Computed values

bare non-crystalline InGaZnO4, surface In atom (bonded to 4 O, and to C of the adsorbate; 1.1 Å below the adsorbate-free surface's top heavy atom) beside intact adsorbed AlMe3, surface concentration Γ = 0.86 nm⁻²
functional: HSE06 ΔSCF on r2SCAN+rVV10 geometries
remark: its lab check passed, but had no case like this; one small patch, and a learned potential made the glass; at best metastable, as a reacted form is lower
XPS chemical shift of In 3d5/2 from the substrate component: -0.06 eV

InP(100)-(2×2), ending in P dimers with one H each, surface In atom (bonded to 4 P; 1.6 Å below the surface's top heavy atom; one of 8 alike)
functional: PBEsol ΔSCF on r2SCAN+rVV10 geometries
remark: its lab check passed, but had no case like this
XPS chemical shift of In 3d5/2 from the substrate component: 0.06 eV